Zn2CuSc4Ce3 (space group P4/mmm) by PBE → volume per atom 22 Å^3/atom
Na3Ru4O12 (space group R-3m) by r²SCAN → volume per atom 14 Å^3/atom
FeMnNaF6 (space group P321) by r2SCAN+U → volume per atom 13 Å^3/atom
Co4H (space group P-3m1) by r²SCAN → volume per atom 9 Å^3/atom
NpBa2FrO6 (space group P21), no spin by r²SCAN → volume per atom 19 Å^3/atom
RuTiRb4O6 (space group Amm2) by r2SCAN+U → volume per atom 18 Å^3/atom
TcLiO4 (space group F-43m) by PBE → volume per atom 26 Å^3/atom
LaYI3Cl3 (space group P-6) by r2SCANh → volume per atom 31 Å^3/atom
half-Heusler CdLiSb by r²SCAN → volume per atom 25 Å^3/atom
MnPb2F6 (space group C2/m) by r2SCAN+U → volume per atom 15 Å^3/atom
Sn3Zr5Li (space group P63/mcm) by r²SCAN → volume per atom 22 Å^3/atom
V2MgLuO6 (space group P21) by r2SCAN+U → volume per atom 10 Å^3/atom
VThO4 (space group P4/nmm) by r2SCAN+U → volume per atom 13 Å^3/atom
ScTlCs2F6 (space group Fm-3m) by r2SCAN+rVV10 → volume per atom 20 Å^3/atom
LaSb2 (space group Cmce) by r²SCAN → volume per atom 31 Å^3/atom
Lu2ZrSbO4 (space group P4/mmm) by r²SCAN → volume per atom 16 Å^3/atom